[revPBE] PbSiC₂ (P3m1), cell parameters taken from SnSiC₂: directionally averaged hole effective mass (harmonic mean) = 0.418 m0